Calculated properties

r2SCAN run on monoclinic HfO2 in P21/c, W on Hf's site, net spin 2 μB at charge -2 and 1 μB at charge -3, in a metastable form at charge -3 (remark: one charge is never the lowest (negative U); the same atoms are lower as another defect; one charge would lose its carrier to a band; the host also self-traps holes; such energies were too low in their lab check) finished: vertical PL energy, valence band hole captured by the defect at q = -3 = 3.57 eV
HISS run on 4H-SiC in P6₃mc, #186, Ni_Si, on the hexagonal site of Si, net spin 2 μB at charge 0 and 3 μB at charge -1 (remark: such values missed their lab check) finished: vertical emission energy for radiative capture of an electron by the defect in charge state 0 = 2.41 eV, vertical photoionisation energy for electron release from charge state -1 = 2.99 eV, vertical PL energy, valence band hole captured by the defect at q = -1 = 0.69 eV, vertical photoionization energy for hole emission from charge state 0 = 1.27 eV
HISS run on quartz (SiO₂) in P3₂21, #154, Te_O, net spin 1 μB at charge +1 and 0 μB at charge 0 (remark: such values missed their lab check) finished: vertical emission energy for radiative capture of an electron by the defect in charge state +1 = 4.48 eV, vertical photoionisation energy for electron release from charge state 0 = 6.43 eV, vertical PL energy, valence band hole captured by the defect at q = 0 = 2.55 eV, vertical photoionization energy for hole emission from charge state +1 = 4.50 eV
HISS run on β-Si₃N₄, Ge_Si–V_N pair, on the N site with 3 Si neighbours at a mean 1.74 Å, net spin 1 μB at charge -2 and 0 μB at charge -3, in a metastable form at charge -3 (remark: such values missed their lab check) finished: vertical emission energy for radiative capture of an electron by the defect in charge state -2 = 0.10 eV, vertical photoionisation energy for electron release from charge state -3 = 2.28 eV, vertical PL energy, valence band hole captured by the defect at q = -3 = 4.34 eV, vertical photoionization energy for hole emission from charge state -2 = 6.53 eV
DD-r2SCAN run on beta-Ga2O3 in C2/m, interstitial N, net spin 0 μB at charge +3 and 1 μB at charge +2, in a metastable form at charge +3 (remark: the same atoms are lower as another defect; such values missed their lab check) finished: vertical emission energy for radiative capture of an electron by the defect in charge state +3 = 2.05 eV, vertical photoionisation energy for electron release from charge state +2 = 5.43 eV
r2SCAN run on zinc-blende SiGe, V_Si–Fᵢ pair, an ordered alloy, net spin 0 μB at charge +1 and 1 μB at charge 0 (remark: the same atoms are lower as another defect; such energies were too low in their lab check) finished: vertical emission energy for radiative capture of an electron by the defect in charge state +1 = 0.54 eV, vertical photoionisation energy for electron release from charge state 0 = 0.76 eV, vertical photoionization energy for hole emission from charge state +1 = 0.24 eV
DD-r2SCAN run on diamond cubic Si, B_Si–Zn_Si pair, net spin 0 μB at charge -1 and 1 μB at charge -2 (remark: the pair isn't bound at some charges; such values missed their lab check) finished: vertical emission energy for radiative capture of an electron by the defect in charge state -1 = 0.12 eV, vertical photoionisation energy for electron release from charge state -2 = 0.61 eV, vertical PL energy, valence band hole captured by the defect at q = -2 = 0.54 eV, vertical photoionization energy for hole emission from charge state -1 = 1.03 eV
HISS run on cubic C in Fd-3m, #227, F_C, net spin 1 μB at charge +2 and 0 μB at charge +1 (remark: may be a broken-symmetry spin state; such values missed their lab check) finished: vertical emission energy for radiative capture of an electron by the defect in charge state +2 = 5.46 eV, vertical photoionization energy for hole emission from charge state +2 = 0.56 eV
HSE06 run on wurtzite GaN in P63mc, Mn on Ga's site next to a vacancy of Ga, net spin 1 μB at charge +2 and 2 μB at charge +1 (remark: the spin is unsure; may be a broken-symmetry spin state; such energies were too low in their lab check) finished: vertical emission energy for radiative capture of an electron by the defect in charge state +2 = 2.05 eV, vertical photoionization energy for hole emission from charge state +2 = 1.16 eV